Calculated properties

compound, case, method, result
P21/c monoclinic ZrO2 with 3.12% Y and 3.12% Gd cation-site substitution and 1.56% compensating O-site vacancies, "no applied stress, one SQS realization with cell contents Zr30YGdO63", r²SCAN+rVV10, mean Born effective charge on Y atoms 3.95 e; mean Born effective charge on Zr atoms 5.27 e; mean Born effective charge on Gd atoms 3.95 e; mean Born effective charge on O atoms -2.63 e
polar orthorhombic (Pca21) HfO2 with Y on 3.12% of the cation sites and V on 3.12% of the cation sites, "stress-free, one quasi-random Hf30YVO64 cell", r²SCAN+rVV10, mean Born effective charge on Y atoms 4.04 e; mean Born effective charge on Hf atoms 5.22 e; mean Born effective charge on V atoms 5.65 e; mean Born effective charge on O atoms -2.60 e